{"compound": "organosilicate glass (SiCOH) with one methyl group to three Si (modelled as Si30C10O55H30)", "system": "reaction Si-CH3 + HCl → Si-Cl + CH4 of one molecule with one Si-CH3 bond, at one 1.84 Å bond picked for a low transition state, with the attacked Si bonded to 3 O and 1 C, and the leaving C to 3 H and 1 Si at angles of 110°, 111° and 112° to the bond", "method": "rev-vdW-DF2 on r²SCAN+rVV10 geometries", "remark": "not checked against measurements; the glass is a bond-switching model", "insertion energy of the intact molecule from the gas phase to a site beside the bond in the empty glass [eV]": -0.38}
{"compound": "the reaction CHCHCHCHC* → CCHCHCHC* + H* on Rh(111)", "method": "rev-vdW-DF2", "remark": "not checked against measurements", "reaction energy relative to isolated adsorbed species, without coadsorbate interactions [eV]": -0.23}
{"compound": "C at the Cu(111)/3C-SiC(111) coincidence interface with Si-terminated SiC", "system": "solute on an Cu site, 0.8 Å from the interface, 0.72 nm²/solute, 13:9 matched surface cells, rotated 13.9°, SiC strained by -1.4%/-1.4%", "method": "DFT-r2SCAN", "remark": "not checked against measurements; an idealized interface, with no sites tried inside the SiC; the solute relaxes over 1 Å off that site", "solute binding energy relative to an interstitial site in bulk Cu, negative if bound [eV]": -0.11}
{"compound": "amorphous Al2O3 with 7.2 F per nm²", "system": "S atom (bonded to H and C, and to Al of the surface) of intact adsorbed EtSH, coverage 0.90 per nm²", "method": "PBEsol ΔSCF on r²SCAN+rVV10 geometries", "remark": "not checked against measurements; one small patch, and a learned potential made the glass; the surface is metastable, as it has a lower form; a bond of the surface opens", "S 2p3/2 core-level shift (CLS) referenced to S bonded to H and C in gas-phase C2H5SH [eV]": 1.26}
{"compound": "the gas-phase dissociative ionization e⁻ + MoO2(acac) → MoO2 + acac⁺ (rearranged) + 2 e⁻", "system": "acac: acetylacetonato", "method": "B2GP-PLYP-D3(BJ)//ωB97X-D3(BJ)", "remark": "not checked against measurements", "thermodynamic threshold energy at 0 K [eV]": 13.69}
{"compound": "amorphous multicomponent oxide with In, Ga and Zn cations in a mole ratio of 5:1:3", "system": "O atom (bonded to 3 In; to 3 In and 1 Zn without the defect; 2.19 Å from the defect) at an O vacancy (charge +2; the missing O was bonded to 3 In; nearest metals In at 2.1 Å, In at 2.4 Å, In at 2.5 Å, Ga at 3.1 Å and Zn at 3.5 Å)", "method": "DFT-r2SCAN", "remark": "such values missed their lab check; a learned potential made the glass", "¹⁷O quadrupolar coupling constant C_Q [MHz]": 6.39, "electric field gradient asymmetry parameter": 0.33}
{"compound": "ion-pair production in the gas phase (e + CF3OCF3 → CF3⁺ + CF3O⁻ + e)", "system": "parent molecule: bis(trifluoromethyl) ether", "method": "r²SCAN-D4//ωB97X-D3(BJ)", "remark": "not checked against measurements", "thermodynamic threshold energy at 0 K [eV]": 8.97}
{"compound": "bare W(110) surface", "system": "ordered monolayer of the sulfonic acid C10H5F17O3S (R-SO3H → RSO3* + ½ H2, R = 1H,1H,2H,2H-perfluorodecyl), surface density 3.54 molecules per nm², 1 in each cell", "method": "r²SCAN+rVV10 on rev-vdW-DF2 geometries", "remark": "not checked against measurements", "energy change per molecule on reaction of the gas with the uncoated surface (negative if energy is released) [eV]": -3.47, "φ (uncoated substrate) [eV]": 5.02}